Calculated properties

Compound & Space group & Method & Calculated energy gap [eV] & experiment \\
\hline
ordered Mg$_{0.8}$Zn$_{0.2}$Se & Cmc2$_{1}$ & HSE06 & 3.4 & - \\
AgCuHgGeS$_{4}$ & I$\bar{4}$ & HSE06 & 1.0 & - \\
chalcopyrite BeSiP$_{2}$ & - & DD-r²SCANH & 2.0 & - \\
Ni$_{7}$InAs$_{2}$ & I4/mmm & r2SCAN & 0.0 & - \\
ferroelectric LiTaO$_{3}$ & - & HSE06 & 5.5 & band gap = 4.8 eV \\
K$_{2}$Ba$_{2}$O$_{3}$ & C2/m & DD-r²SCANH with spin-orbit coupling & 3.4 & - \\
KAg$_{2}$TaSe$_{4}$ & Ama2 & r²SCAN+rVV10 & 1.9 & - \\
ScTa$_{3}$O$_{9}$ & P2$_{1}$/m & DD-r²SCANH with spin-orbit coupling & 5.5 & - \\
PbGeO$_{3}$ & R$\bar{3}$ & HSE06+D3 & 3.8 & PbGeO3 (phase not stated): optical gap = 3.94 eV (powder, nanostructure, flower-like microstructures of nanorods 100-300 nm wide, optical absorption edge) \\
Li$_{2}$MgCl$_{4}$ & Imma & HSE06 & 6.8 & - \\
Sc$_{2}$TiO$_{5}$ & Amm2 & DD-r²SCANH & 5.7 & - \\
Ta$_{2}$O$_{2}$(Se$_{2}$O$_{5}$)(SeO$_{3}$)$_{2}$ & Pc & DD-r²SCANH with spin-orbit coupling & 4.9 & - \\